r2SCAN with HSE06 band edges gives a Cl-for-O substitution in ilmenite-type ZnTiO3 (in the growth that favours it most) (remark: further charges may be stable) a formation energy ΔEf with the Fermi level at the center of the bandgap of 1.04 eV.
r2SCAN with HSE06 band edges gives Al on Ge's site in Al2Ge2O7 in C2/c (in the growth that favours it most) a formation energy ΔEf with the Fermi level at the center of the bandgap of 0.93 eV.
r2SCAN with HSE06 band edges gives Fe on Sr's site in cubic SrTiO3 in Pm-3m (in the growth that favours it most) (remark: The perfect crystal gains by a distortion that a defect or a carrier set off in another calculation, so it is probably unstable at 0 K, and these numbers are for the undistorted form) a formation energy ΔEf with the Fermi level at the center of the bandgap of 0.73 eV.
r2SCAN with HSE06 band edges predicts that a vanadium-for-Nb substitution in tetragonal DyNbO4 (in the growth that favours it most) (remark: further charges may be stable) has a formation energy ΔEf with the Fermi level at the center of the bandgap of 0.30 eV.
r2SCAN with HSE06 band edges gives a Ta-for-Zn substitution in ZnInGaO4 in R3m (in the growth that favours it most) (remark: further charges may be stable) a formation energy ΔEf with the Fermi level at the center of the bandgap of -2.44 eV.
r2SCAN with HSE06 band edges gives a Nb-for-W substitution in In6WO12 in R-3 (in the growth that favours it most) a formation energy ΔEf with the Fermi level at the center of the bandgap of 1.35 eV.
r2SCAN with HSE06 band edges gives a Fe-for-Mg substitution in MgSeO3 in Pnma (in the growth that favours it most) a formation energy ΔEf with the Fermi level at the center of the bandgap of 0.96 eV.
r2SCAN with HSE06 band edges gives a Ba-on-Mg antisite in norsethite BaMg(CO3)2 in R-3c (in the growth that favours it most) (remark: further charges may be stable) a formation energy ΔEf with the Fermi level at the center of the bandgap of 2.10 eV.